Simulation summary

O3 adsorbed on Ge(100)-(2×1), with one SH and one H on each dimer, and every SH on the same side of the row, coverage 0.78 per nm², reacted: split into O2 (on Ge) and O (on Ge), 1 O-O bond opened | rev-vdW-DF2//r2SCAN+rVV10 (remark: not checked against measurements; other products may be lower) | reactive adsorption energy from the gas (negative if exothermic): -5.20 eV
MoF6 adsorbed on aminated monoclinic HfO2(001), with 3.8 bridging NH2 and 3.8 bridging OH per nm², coverage 0.95 per nm², reacted: split into MoF5 (on O) and F (on Hf), 1 Mo-F bond opened | ωB97M-V//r2SCAN+rVV10 (remark: not checked against measurements; the surface is metastable, as it has a lower form; other products may be lower) | reactive adsorption energy from the gas (negative if exothermic): -2.77 eV
iPrOH adsorbed on bare GaN(10-10), coverage 1.01 per nm², reacted: split into C3H7O (on Ga) and H (on N), 1 O-H bond opened | r2SCAN+rVV10 (remark: not checked against measurements; other products may be lower) | reactive adsorption energy from the gas (negative if exothermic): -2.58 eV
SiH2(NHtBu)2 adsorbed on bare Pd(111), coverage 0.61 per nm², reacted: split into SiC8H20N2 (on Pd) and 2 × H (on Pd), 2 Si-H bonds opened | rev-vdW-DF2 (remark: the same calculation in r2SCAN+rVV10 missed its lab check) | reactive adsorption energy from the gas (negative if exothermic): -3.88 eV
GeH4 over fluorinated c-In2O3(111) (bixbyite, 3.4 F_br per nm²), coverage 0.56 per nm², reacted: split into GeH3 (on O) and H (on O), 1 Ge-H bond opened | rev-vdW-DF2//r2SCAN+rVV10 (remark: not checked against measurements; electrons probably enter the slab's conduction band, so it's sensitive to the cell and method; other products may be lower) | reactive adsorption energy from the gas (negative if exothermic): -1.10 eV
XeF2/β-Si3N4(0001) (clean surface), coverage 0.67 per nm², reacted: split into Xe (on Si) and 2 × F (on Si), 2 Xe-F bonds opened | HSE06-D3//r2SCAN+rVV10 (remark: not checked against measurements; the surface is metastable, as it has a lower form) | reactive adsorption energy from the gas (negative if exothermic): -7.62 eV